TiCrB (C2/m) / DFT (r2SCAN) / real part of the relative permittivity at 633 nm 6.7 / absorptive part ε2 of the complex permittivity for 633 nm light 27
Hf4GaC2P (P-6m2) / DFT (r2SCAN) / real part of the relative permittivity at 633 nm 2.1 / absorptive part ε2 of the complex permittivity for 633 nm light 14
Ga3Y2Si (Pmm2, orthorhombic) / DFT (r2SCAN) / real part of the relative permittivity at 633 nm 4.4 / absorptive part ε2 of the complex permittivity for 633 nm light 34
Sb3Te (Pmm2, orthorhombic) / r2SCAN+rVV10 / real part of the relative permittivity at 633 nm -31 / absorptive part ε2 of the complex permittivity for 633 nm light 18